Simulation summary

DD-PBE0 predicts that oxygen interstitial defect in a-Ga-Zn-O, Ga/Zn = 2/1 (peroxide site, distances for charge 0: r(Ga–O_a) = 2.04, 2.21 Å, r(Zn–O_b) = 1.94 Å, r(Ga–O_b) = 2.03 Å, E_C − E_F = 0, ref. ½O₂) (remark: a learned potential made the glass; not checked against measurements, and a related check on crystals missed; one site in one model) has a ΔE_f (charge 0) of 1.27 eV and a ΔE_f (charge -2) of -3.35 eV.

RPBE//rev-vdW-DF2 gives the reaction Rh(Me-amd)* → Rh(CH3NC(CH2)NCH3)* + H* on Si-terminated MnP-type RhSi(011) (axes b < a < c) (Me-amd: N,N'-dimethylacetamidinate) (remark: this method puts whole depositions too far uphill) a ΔE_rxn (species adsorbed separately) of 0.47 eV.

r²SCAN with HSE06 band edges gives interstitial Si in CuAu-ordered GaAlAs2 (space group P-4m2) (an ordered alloy, with the pure elements as reservoirs) (remark: a lower state may be missing; not checked against measurements) a formation energy (E_F = E_g/2) of 4.05 eV and an energetically most favorable charge state, Fermi level halfway between VBM and CBM of 0.00 e.

PBEsol ΔSCF on r²SCAN+rVV10 geometries gives a C atom (bonded to H and 2 C; one of 3 alike) of intact adsorbed pyridine on (2×2) phase of fcc-site O on Ir(111) at 1/4 ML coverage (adsorption density 0.98 nm⁻²) (remark: not checked against measurements; at best metastable, as a reacted form is lower) a core-level C 1s binding-energy shift (relative to C bonded to H and 2 C in gaseous pyridine, 1.39 and 1.39 Å from its heavy neighbours, after adding the adsorbate-free surface's work function) of -0.39 eV.

r²SCAN+rVV10//rev-vdW-DF2 predicts that Ru(PF₃)* → Ru* + PF₃* on Ru(0001) with 5.9 preadsorbed P atoms per nm² (periodic surface cell of 1.02 square nanometres) (remark: the same calculation in rev-vdW-DF2 missed its lab check on clean surfaces' barriers; the surface itself rearranges; an adsorbed state may be short-lived; the barrier may be too low, as DFT didn't follow the whole path) has a reverse activation barrier from the separately adsorbed products of 1.52 eV.

PBE0-D3(BJ)/SMD//B3LYP-D4 predicts that the aqueous cleavage of the Ga-As bond of Ga(OH)2(H2O)-AsH2 (a cluster model of GaAs) by HF2⁻ (3 further explicit waters, etchant at 1 mol/L, a path on which the metal first binds the new group) (remark: this method missed its lab check; the change with temperature is unreliable; the metal has fewer neighbors than in many solids, so may react far more easily than its film; the metal may hold too few waters; ωB97M-V's barriers on metals are below measured ones) has a log10 of the Eyring rate constant per bond (s⁻¹) at 80 °C and 1 M etchant of 1.3.

r²SCAN+rVV10 predicts that lone tungsten atom on a free-standing one-layer 1H-MoSe₂ membrane with one vacant Se column (two Se atoms missing) (as adsorbed, periodic sheet model with 79 atoms) has a top filled electronic level, measured from the vacuum level on the side where the atom sits of -4.96 eV and an absolute LUMO level on the vacuum scale, atom side of -4.25 eV.

r²SCAN+rVV10 predicts that the removal of one surface atom as NH3(g) on initially bare GaN(101̄0) surface at HCl coverage of 3.0 nm⁻² (in-plane supercell area: 0.99 nm2) (remark: not checked against measurements; an upper bound) has a lowest removal energy found among the sites, with any ligands supplied by the surface of 6.03 eV.

RPBE on r²SCAN geometries predicts that slip by 1/3[2-1-10] on (01-10) in TiSi2 (space group P6222) (between atomic planes 0.66 Å apart) (remark: not checked against measurements) has an unstable stacking energy, atoms relaxed laterally as well as along the fault normal of 1795 mJ/m².

r²SCAN+rVV10 predicts that the removal of one surface atom as AlBr2(g) on initially bare Al(111), after adsorbing 7.3 Br per nm² (0.83 nm² cell) (remark: not checked against measurements; a rebuilt layer, which a real surface needn't reach; an upper bound) has a lowest removal energy found among the sites, with any ligands supplied by the surface of 2.28 eV.

harmonic transition-state theory on optB88-vdW//rev-vdW-DF2 gives the dissociation of adsorbed CHCC into adsorbed CH and C2 on the Al-terminated Al₃Ta(110) surface (remark: the same calculation in rev-vdW-DF2 missed its lab check on barriers) a base-10 logarithm of the forward reaction rate constant in s⁻¹ at 200 °C of -7.2, a base-10 logarithm of the forward reaction rate constant in s⁻¹ at 300 °C of -3.6, a base-10 logarithm of the forward reaction rate constant in s⁻¹ at 400 °C of -1.1 and a log10 k_b (s⁻¹ per site, unit coverages) at 300 °C of 6.8.

r2SCAN predicts that hydrogen interstitial defect in a-In-Ga-O, In/Ga = 1/5 (+1 charge state, OH with O bonded to Ga×2 (1.86/1.96 Å), d(H···O) = 1.78 Å to the next O) (remark: a learned potential made the glass; this method's wavenumbers just missed their lab check) has a harmonic O-H stretching frequency of 3392 1/cm, an O–H bond distance of 0.982 Å and a H Bader charge of 0.63 e.

HSE06 on r²SCAN geometries gives a Zn atom (bonded to 4 O; 3.91 Å from the defect) at an O vacancy (charge 0; the missing O was bonded to 1 Ga and 3 Zn; nearest metals Ga at 1.6 Å, Zn at 1.8 Å, Zn at 2.5 Å, Zn at 2.7 Å and Ga at 3.6 Å) in gallium zinc oxide (amorphous, 1 Ga per 1 Zn) (remark: such values missed their lab check; a learned potential made the glass) a ⁶⁷Zn quadrupole coupling constant (C_Q) of -22.7 MHz.

PBEsol ΔSCF on HSE06 geometries gives an O atom (bonded to 3 Hf at 2.03 to 2.16 Å; 5.8 Å into the orthorhombic HfO2 from the interface) in a stack of HfO₂ (orthorhombic, (100) orientation) on Al₂O₃ (amorphous) (remark: atoms' shifts narrowly missed their lab check; one small model of the interface) an O 1s XPS chemical shift referenced to the mean line in the interior of the orthorhombic HfO₂ of -0.19 eV, an initial-state part of the O 1s shift (relative to the mean line inside the orthorhombic HfO2) of -0.18 eV and a final-state (screening) part of the O 1s shift (relative to the mean line inside the orthorhombic HfO2) of -0.01 eV.

ωB97M-V//ωB97X-D3(BJ) predicts that the gas-phase abstraction Ru(CH2CHCHCH2)(PhEt) + Cl → Ru(cyclo[C(CH2CH2)CHCHCHCHCH])(CH2CHCHCH2) + HCl (PhEt: ethylbenzene) (remark: this method missed its lab check on transition metals' reaction enthalpies) has a 298 K reaction enthalpy of -9.1 kJ/mol, a ΔG of reaction at 100 °C and 1 bar of -19.3 kJ/mol, a ΔG of reaction at 200 °C and 1 bar of -22.6 kJ/mol, a ΔG of reaction at 300 °C and 1 bar of -26.1 kJ/mol and a ΔG of reaction at 400 °C and 1 bar of -29.6 kJ/mol.

LAK predicts that IrGe (space group Pnma, no. 62) (geometry optimized at the r²SCAN level, axis convention b < a < c) has a ballistic-limit conductance per cross-sectional area, current crossing the (001) plane of 0.645 ×10¹⁵ S/m², a ballistic-limit conductance per cross-sectional area, current crossing the (100) plane of 0.509 ×10¹⁵ S/m², a ballistic-limit conductance per cross-sectional area, current crossing the (010) plane of 0.795 ×10¹⁵ S/m², a ballistic-limit conductance per cross-sectional area, current crossing the (110) plane of 0.752 ×10¹⁵ S/m², a ballistic-limit conductance per cross-sectional area, current crossing the (101) plane of 0.539 ×10¹⁵ S/m² and a ballistic-limit conductance per cross-sectional area, current crossing the (011) plane of 0.797 ×10¹⁵ S/m².